{"compound": "rhombohedral Tl2Pb2Te3", "space_group": "R-3m, #166", "method": "r2SCAN+rVV10", "G [GPa]": 19, "Young's modulus [GPa]": 49}
{"compound": "CaCdGe2N4", "space_group": "I-4", "method": "evGW0", "computed band gap [eV]": 3.0}
{"compound": "tetragonal Li2SrGeTe4", "space_group": "I-42m, #121", "system": "(100) surface plane", "method": "r2SCAN+rVV10", "γ_surf [J/m^2]": 0.4}
{"compound": "rhombohedral Cs2Ba4Ag2Au21", "space_group": "R-3m, #166", "method": "r2SCAN+rVV10", "elongation of the Wulff shape": 1, "degree of flatness of the equilibrium particle shape": 4.3, "surface area fraction of the dominant form on the equilibrium crystal shape [%]": 69, "Wulff-averaged surface energy [J/m^2]": 0.36, "formation energy of a 5-nanometer particle [eV atom⁻¹]": -0.284, "sphericity (Wulff construction)": 0.65}
{"compound": "orthorhombic Nb3Co3CuInSn2", "space_group": "Imm2, #44", "method": "r²SCAN", "crystal density [g/cm^3]": 8.86, "E_hull (compound itself excluded from the hull) [meV/atom]": 83, "cohesive energy E_c [eV atom⁻¹]": 4.77}
{"compound": "trigonal NiCu4Ge", "space_group": "P-3m1, #164", "system": "(01-13) surface plane, spin-restricted", "method": "r²SCAN", "γ_surf [J/m^2]": 1.4}
{"compound": "monoclinic Nb3Ge5As", "space_group": "C2, #5", "method": "r2SCAN+rVV10", "bulk modulus K [GPa]": 157}
{"compound": "Be8BCl3F16", "space_group": "Imm2", "system": "(031) surface", "method": "r²SCAN", "γ_surf [J/m^2]": 0.5}
{"compound": "Cs2Sc4O7", "space_group": "P-31m", "method": "r2SCAN+rVV10", "ΔE_f [eV atom⁻¹]": -3.3}
{"compound": "cubic Na2Sr2(O2)3", "space_group": "I2_13, #199", "method": "HSE06", "computed minimum vertical gap between the valence and conduction bands [eV]": 5.21, "computed band-gap energy (incl. SOC) [eV]": 5.13}
{"compound": "monoclinic LiMgAlS3", "space_group": "Cc, #9", "method": "r²SCAN", "bulk modulus K [GPa]": 50}
{"compound": "orthorhombic NaPd3Si2", "space_group": "Imma, #74", "measured": "NaPd3Si2 (orthorhombic, Imm2): density 6.68 g/cm³ (directly measured, not X-ray density)", "method": "r²SCAN", "crystal density [g/cm^3]": 6.71, "E_hull (compound itself excluded from the hull) [meV/atom]": -64, "cohesive energy E_c [eV atom⁻¹]": 4.42, "density of states at the Fermi level [per eV per atom]": 0.21}
{"compound": "LaFe3Pt2", "space_group": "P6/mmm", "system": "(20-21) surface", "method": "r²SCAN", "γ_surf [J/m^2]": 1.5}
{"compound": "cubic RhInSn", "space_group": "F-43m, #216", "method": "PBEsol", "net magnetization [μB/atom]": 0.0}
{"compound": "orthorhombic TaNiGa", "space_group": "Cmcm, #63", "system": "neutral Ni vacancy, in the nickel-rich limit", "method": "r²SCAN", "energy of formation [eV]": 2.0}
{"compound": "trigonal Lu2C", "space_group": "P-3m1, #164", "system": "(10-13) surface plane", "method": "r²SCAN", "γ_surf [J/m^2]": 1.6}
{"compound": "cubic Au", "space_group": "Fm-3m, #225", "measured": "shear modulus 28 GPa (fcc, polycrystal), Young's modulus 80 GPa", "method": "r²SCAN", "G [GPa]": 18, "Young's modulus [GPa]": 52}
{"compound": "CsRbIn2Te4", "space_group": "P4/nbm", "method": "r2SCAN+rVV10", "ΔE_f [eV atom⁻¹]": -0.9}
{"compound": "tetragonal Sr2MgO2F2", "space_group": "I4/mmm, #139", "method": "r²SCAN", "ΔE_f [eV atom⁻¹]": -3.4}
{"compound": "CaAg2MgF6", "space_group": "P21/c", "method": "r2SCAN+rVV10", "ΔE_f [eV atom⁻¹]": -2.9}
{"compound": "tetragonal HfZr2S3", "space_group": "P4/nmm, #129", "method": "r2SCAN+rVV10", "net magnetization [μB/atom]": 0.0}
{"compound": "rhombohedral GaSn2TaO6", "space_group": "R3, #146", "method": "r²SCAN", "bulk modulus K [GPa]": 30}
{"compound": "tetragonal Cu2WTe4", "space_group": "I-42m, #121", "system": "neutral Cu vacancy", "method": "r2SCAN+rVV10", "total magnetic moment change ΔM upon vacancy formation [μ_B]": 0.00}
{"compound": "monoclinic HgCd(OH)2F2", "space_group": "P2_1, #4", "method": "HSE06+D3", "net magnetization [μB/atom]": 0.0}